Compound, Space group, System, Method, Remark, Result
cobalt nickel palladium silicide Co4NiPd3Si4, "I-42m, #121", -, PBEsol, -, electronic density of states near the Fermi level (within about 0.4 eV) 1.008 states/eV per atom; spin polarization around the Fermi energy -35.18 %; maximum local spin moment 0.417 μ_B
lautite (CuAsS), -, -, r2SCAN, -, electronic density of states near the Fermi level (within about 0.4 eV) 0.071 states/eV per atom
LaHf2Zn intermetallic, "P4/mmm, #123", -, r2SCAN+D3(BJ)-ATM, -, E_f 0.05 eV/atom
zirconium tantalum aluminum carbide Zr3Ta2AlC2, "P3m1, #156", -, LDA, doubtful: it includes the strain energy of another functional's geometry, E_f -0.49 eV/atom
MoNiCu intermetallic, "P-6m2, #187", -, PBEsol, -, E_f 0.01 eV/atom
Ta2CoAl3, R-3m, at 2.5 GPa, BEEF-vdW, -, average volume per atom 14.6 Å³ per atom
BaCaBiTaO6, R3, -, PBEsol, -, E_f -2.60 eV/atom
Ga4AlN2P3, "R3m, #160", -, PET-MAD-S 1.6 (machine-learned potential), -, "elastic stiffness c44 54.97 GPa; Voigt-Reuss-Hill Poisson ratio ν_VRH 0.265; hardness (Vickers, empirical estimate) 8.945 GPa; polycrystalline P-wave velocity 6.565 km s⁻¹; aggregate shear-wave velocity VS 3.714 km s⁻¹; θD from the mean sound velocity 483.0 K"
Li2RhO2F, P-3m1, -, PBEsol, -, low-frequency dielectric constant 17.6
tantalum molybdenum tungsten carbide Ta2MoWC2, "P3m1, #156", -, rSCAN, -, electronic density of states near the Fermi level (within about 0.2 eV) 0.366 states/eV per atom
HP3-silicon(IV) sulfide, -, +1.5% [110] uniaxial strain, PET-OMat-S (machine-learned potential), -, total energy per atom referenced to zero strain 0.433 meV atom⁻¹; σ_uniaxial (tensile > 0) 0.382 GPa
Cs2RbRhF6, R-3, +1.5% shear strain between [11-20] and [0001], PBEsol+DMFT, -, largest lasting magnetic moment of any d shell in the paramagnetic regime 0.000 μ_B; maximum equal-time d-shell moment 0.795 μ_B
Hf2Mn3Ga intermetallic, "R-3m, #166", (0001) plane strained biaxially by -0.5%, PET-OMat-S (machine-learned potential), -, lowest q = 0 optical phonon frequency ν_opt (minus sign if imaginary) 122.7 cm^-1
SbSO, "I4/mmm, #139", -1% [110] uniaxial strain, PBEsol, without LO-TO splitting, highest optical phonon frequency at Γ 508 cm^-1
Ca2Fe2OS2F2, "I4/mmm, #139", -, HSE06, without LO-TO splitting, highest optical phonon frequency at Γ 549 cm^-1
Pb2SnSSe2, "P-3m1, #164", (10-10) plane strained biaxially by +1%, HISS, -, calculated energy gap 0.39 eV
HfW intermetallic, "P4/nmm, #129", -, PBEsol, -, room-temperature resistivity 36.9 micro-ohm cm
Zn4GeSe5, "I4, #79", -, PBEsol, -, θD from the mean sound velocity 278.8 K
Ruddlesden-Popper Sr2TiO4, I4/mmm, -, TASK, -, calculated lowest direct band-gap energy E_dir 2.991 eV
Sn2SiGe3, P3m1, -, r2SCAN, -, electronic density of states near the Fermi level (within about 0.2 eV) 0.033 states/eV per atom
Ca2Co3Au, R-3m, +2% biaxial strain in the (10-10) plane, PBEsol+DMFT, -, largest lasting magnetic moment of any d shell in the paramagnetic regime 1.048 μ_B; maximum equal-time d-shell moment 1.624 μ_B; m*/m_band 3.758
AlB2-type calcium disilicide, -, -, r2SCAN, doubtful, "bare c-axis plasma frequency ωp,c 3.800 eV; c-axis resistivity scaling figure of merit (ρ0λ) 23.79 10⁻¹⁶ Ω m²"
Al3BN2P2, "Pm, #6", -, r2SCAN, -, mean distance between the Al site and its first-shell neighbors 2.019 Å
SrLa2S2F4, "I4/mmm, #139", (001) plane strained biaxially by +1%, r2SCAN, -, lowest q = 0 optical phonon frequency ν_opt (minus sign if imaginary) 71.97 cm^-1